Calculated properties

When Ga4Al2N5P in P3m1, #156 is calculated with LDA, the formation energy is -0.77 eV per atom.
When ordered Na0.5Li0.5CoO2 in Pmm2, #25 is calculated with PBE (remark: doubtful: it includes the strain energy of another functional's geometry), the formation energy is -1.22 eV per atom.
When CuPt-type GaAs0.5Sb0.5 is calculated with PBE, the formation energy is -0.22 eV per atom.
We ran PBE+D3(BJ) on AlTaS2Se2 in Pm, #6 and found that its formation energy is -0.87 eV per atom.
We ran r2SCAN on the rhenium molybdenum oxide Re3MoO12 in P4/mmm, #123 (remark: doubtful: it includes the strain energy of another functional's geometry) and found that its formation energy is -1.83 eV per atom.
We ran PBEsol on HfSiC2 in Cm and found that its formation energy is -0.06 eV per atom.
When Sb2RhCoO6 in P4mm, #99 is calculated with r2SCAN+rVV10 (remark: doubtful: it includes the strain energy of another functional's geometry), the formation energy is -1.02 eV per atom.
When the cadmium zinc sulfide CdZn5S6 in P3m1, #156 is calculated with PET-OMat-S (machine-learned potential), the formation energy is -0.77 eV per atom.
We ran PBE on CoIr3Si4 in Pm and found that its formation energy is -0.64 eV per atom.
When PbSnSSe in Pmm2, #25 is calculated with r2SCAN (remark: doubtful: it includes the strain energy of another functional's geometry), the formation energy is -0.53 eV per atom.
We ran vdW-DF-cx on the indium hafnium oxide In2Hf2O7 in C2/m, #12 (remark: doubtful: it includes the strain energy of another functional's geometry) and found that its formation energy is -2.70 eV per atom.
We ran r2SCAN on ordered GaSe0.5S0.5 in P-6m2, #187 (P-6m2 ordering, 0% unlike pairs) (remark: doubtful: it includes the strain energy of another functional's geometry) and found that its formation energy is -0.73 eV per atom.
When intermetallic NbRuCo3Cu3 in P-4m2, #115 is calculated with PBE (remark: doubtful: it includes the strain energy of another functional's geometry), the formation energy is 0.20 eV per atom.
When intermetallic AuCuSnBi in P3m1, #156 is calculated with PET-OMat-S (machine-learned potential), the formation energy is -0.04 eV per atom.
When the hafnium nitride HfN in P63/mmc, #194 is calculated with SCAN (remark: doubtful: it includes the strain energy of another functional's geometry), the formation energy is -1.93 eV per atom. Measurements on HfN (B1, Fm-3m) find a formation enthalpy of -88.2 kcal/mol (298 K).
We ran LDA on Ba2InSbTe5 in Cmc21, #36 (remark: doubtful: it includes the strain energy of another functional's geometry) and found that its formation energy is -0.93 eV per atom.